Computed values

Formula	System	Theory	Remark	Atoms-in-molecules (AIM) charge on the Hf undergoing attack [e]	net atomic charge of the leaving O from Bader analysis [e]	net atomic charge of the molecule's F from Bader analysis [e]	AIM charge on the hydrogen atom being transferred [e]
HfAl2O5 in non-crystalline form	reaction Hf-O + HF → Hf-F + H-O of one molecule with one Hf-O bond, product of attack at the Hf of one HfO8 unit, on a typical 2.12 Å bond whose leaving O was shared by 3 Hf at 90° and 95° to it	r²SCAN+rVV10	a learned potential made the glass; other bonds change too; the molecule falls apart with no barrier	2.61	-1.32	-0.75	0.65